DFT results

When Ge substituting for Si (4-fold site) in Ca2Ni4AlSi3 (space group C222) (1 in 9) is calculated with r²SCAN, the DOS near E_F (about ±0.4 eV) is 0.600 states/eV per atom.
When a sheet of Hf2S3Se (space group Pm) (number of layers: 2) is calculated with HISS+SOC, the calculated minimum direct energy gap is 2.000 eV and the hole effective mass m_h* harmonically averaged over directions is 0.242 m₀.
When magnesium on the molybdenum site (Mg_{Mo}) (6-fold site) in Mo3B2 (space group P4/mbm) (8.33% Mg doping) is calculated with LAK, the DOS near E_F (about ±0.4 eV) is 0.417 states/eV per atom.
When the (11-20) FeCoNi3 surface (space group R3m) (slab thickness = 6.1 Å) is calculated with LDA, the DOS near E_F (about ±0.2 eV) is 1.200 states/eV per atom, the degree of spin polarisation around E_F is -72.35 % and the largest single-site spin moment (m_max) is 3.025 μB.
We ran r²SCAN on silver on the iridium site (Ag_{Ir}) in MoIr2Al (space group P4/mmm) (substitution level 1/16) and found that its DOS near E_F (about ±0.4 eV) is 0.383 states/eV per atom.
We ran r²SCAN on indium on the aluminum site (In_{Al}) in MnAl (space group Pm-3m) (substitution level 1/16) and found that its DOS near E_F (about ±0.4 eV) is 0.579 states/eV per atom, its degree of spin polarisation around E_F is -20.10 %, its total spin magnetic moment of the cell is 46.16 μB and its largest single-site spin moment (m_max) is 3.024 μB.
We ran r²SCAN on gallium on the cadmium site (Ga_{Cd}) in SnCdSe2 (space group P4/mmm) (substitution level 1/8) and found that its DOS near E_F (about ±0.4 eV) is 0.171 states/eV per atom.
We ran GGA-PBEsol on ZrVSb (space group I4/mmm) and found that its elastic modulus C33 is 237.1 GPa, its elastic modulus C44 is 40.69 GPa, its Poisson's ratio (Hill) is 0.336, its longitudinal wave velocity of the polycrystalline aggregate is 5.164 km/s, its shear sound speed (polycrystalline) is 2.567 km/s and its Debye temperature Θ_D from the average sound velocity is 321.6 K.
We ran MACE-MPA-0 (machine-learned potential) on Pb4CdTeS4 (space group Immm) and found that its highest Γ-point phonon frequency of the simulation cell is 232.2 cm⁻¹.
When the (100) surface of NiHfAs2 (space group P4/nmm) (3.8 Å film) is calculated with HISS (remark: doubtful: it includes the strain energy of another functional's geometry), the specific surface energy is 1.07 J/m².
We ran v2-sregTM on the (110) ZrAg4 surface (space group I4/m) (slab thickness = 4.6 Å) and found that its work function φ is 4.39 eV.
We ran r2SCAN+rVV10 on the neutral cobalt vacancy (V_{Co}) (site 2 of 2) in Co2Pt (space group Pnma) (24-atom simulation cell, Co-rich chemical potentials) (remark: doubtful: it includes the strain energy of another functional's geometry) and found that its formation enthalpy is 1.51 eV.
We ran PBE0 on iodine on the sulfur site (I_{S}) (site 3 of 3) in Cu2SnS3 (space group Cc) (substitution level 1/18) (remark: doubtful) and found that its total spin magnetic moment of the cell is 0.500 μB and its largest single-site spin moment (m_max) is 0.108 μB.
We ran TM on the (100) Pd2Si surface (space group P4/nmm) (slab thickness = 7.4 Å) and found that its DOS near E_F (about ±0.2 eV) is 0.340 states/eV per atom.
We ran r2SCAN+SOC on the neutral helium interstitial (He_{i}) in Ti3NbPt12 (space group P4/mmm) (32-atom supercell, elemental reference states) (remark: doubtful: it includes the strain energy of another functional's geometry) and found that its formation enthalpy is 4.17 eV.
We ran r²SCAN on a neutral In interstitial in InGa3Se4Te2 (space group Cm) (30-atom cell) and found that its greatest distance moved by any host atom is 0.419 Å.
We ran r²SCAN on the (110) Ge2STe surface (space group P21/m) (slab thickness = 9.9 Å) and found that its IP is 5.22 eV.
When the neutral silicon vacancy (V_{Si}) (next to 1 Ge, 1 Si and 2 Sn) in Si2GeSn (space group Imm2) (supercell of 32 atoms) is calculated with GGA-PBEsol, the DOS near E_F (about ±0.4 eV) is 0.176 states/eV per atom.
We ran HISS on Pb substituting for Ge in Co5Ge3 (space group P63/mcm) (1 in 12) (remark: doubtful: the run may have ended in a false, metastable or unconverged electronic or spin state) and found that its DOS near E_F (about ±0.4 eV) is 0.157 states/eV per atom, its degree of spin polarisation around E_F is 27.74 %, its total spin magnetic moment of the cell is 27.99 μB and its largest single-site spin moment (m_max) is 1.918 μB.
When a neutral Ga-on-Zn antisite in YZnGa2 (space group P4/mmm) (32-atom cell, from the pure elements) is calculated with r2SCAN+SOC (remark: doubtful: it includes the strain energy of another functional's geometry), the formation enthalpy is -0.32 eV.
When the (010) Y2Rh2Zn surface (space group C2/c) (slab thickness = 10.6 Å) is calculated with HSEsol, the calculated energy gap is 0.00 eV.
When the (100) surface of Zr2VSi2 (space group P4/mbm) (6.6 Å film) is calculated with SOGGA, the total magnetic moment per atom is 0.54 Bohr magnetons per atom.
When the (0001) Ru2Co surface (space group P-3m1) (slab thickness = 18.9 Å) is calculated with PBEsol+SOC, the total magnetic moment per atom is 0.34 Bohr magnetons per atom.
We ran SevenNet-l3i5 (machine-learned potential) on MgCd2Hf3N6 (space group P31m) and found that its shear sound speed (polycrystalline) is 2.389 km/s and its Debye temperature Θ_D from the average sound velocity is 337.2 K.